[r²SCAN0] Hf1 Ni2 O6 Ti1 [#146] (remark: doubtful: it includes the strain energy of another functional's geometry): ΔE_mix vs. R-3 NiTiO3 and R-3 NiHfO3 = 1.954 meV/atom